Al_Hf substitution in the TiN(001)/amorphous HfO<sub>2</sub>/TiN(001) sandwich, a-HfO<sub>2</sub> site 3.2 Å from the terminal electrode plane of interface 1, coordination 1 N + 5 O, at 8.6×10¹³ per cm² by r²SCAN (remark: one site in one model; the defect moves or rebonds away from this site) => number of Bader electrons that the electrode gains from the defect -0.48, length of the Al atom's shortest bond, to O 1.760 Å, Bader charge of the Al atom 2.58 e
Nb on Hf's site in a stack of monoclinic HfO2(010) between Mo(110) electrodes, 2.4 Å from the electrode's outer plane at interface 1, at a site bonded to 1 Mo + 5 O, 9.4×10¹³ per cm² by HSE (remark: one site in one model; includes another atom's leaving its site) => number of Bader electrons that the electrode gains from the defect -0.49, Bader charge of the Nb atom 1.69 e